Calculations on TiSnPtS6 (space group P3m1) (biaxial ε∥ = -1.6%, (0001) plane) with HSE yield a calculated minimum direct band gap of 1.357 eV.
With r²SCAN, we obtain for Sr2Au4AgSn3 (space group P-4m2) an atomic volume of 24.6 Å3/atom.
With r²SCAN, we obtain for Ga3Al2N3Sb2 (space group Cm) a crystallographic density Dx of 5.199 g cm⁻³, a mean NN distance of 2.058 Å, a lattice parameter a of 20.84 Å, a unit cell dimension b of 3.222 Å, a unit cell dimension c of 5.279 Å and a lattice angle β of the conventional cell of 98.69 degrees.
With N12, we obtain for V3Zn2 (space group I4/mmm) (+1.5% [110] uniaxial strain) a density of states within about 0.2 eV of the Fermi energy of 0.845 states/eV per atom, a strain energy of -0.301 meV/atom and a σ (uniaxial, tension positive) of -0.586 GPa.
Calculations on In3Se4 (space group R-3m) with r2SCAN+D3(BJ) yield a lattice parameter a of 3.995 Å, a unit cell dimension c of 38.28 Å, a crystallographic density Dx of 6.217 g cm⁻³, a mean NN distance of 2.724 Å, a shortest In–neighbor distance in the first coordination shell of 2.648 Å and a longest In bond length in the first coordination shell of 2.826 Å. Measurements on it find a = 3.964, c = 39.59 Å (layered rhombohedral).
With r2SCAN+D3(BJ), we obtain for TaPtSe3Te (space group Cm) (biaxial ε∥ = -1%, (100) plane) a lattice parameter a of 14.09 Å, a unit cell dimension b of 3.605 Å, a unit cell dimension c of 6.095 Å, a crystallographic density Dx of 8.792 g cm⁻³, a mean NN distance of 2.541 Å and a shortest Ta–neighbor distance in the first coordination shell of 2.449 Å.
Calculations on SrCaCu2As2 (space group P-3m1) (-0.75% [0001] uniaxial strain) with r²SCAN yield an atomic volume of 21.0 Å3/atom.
Calculations on Fe5PdNi6 (space group Cmmm) (-4.5% [100] uniaxial strain) with PBEsol+DMFT yield a largest persistent d-electron local moment in the paramagnet of 2.349 Bohr magnetons and a largest unscreened (instantaneous) d-shell local moment of 2.646 Bohr magnetons.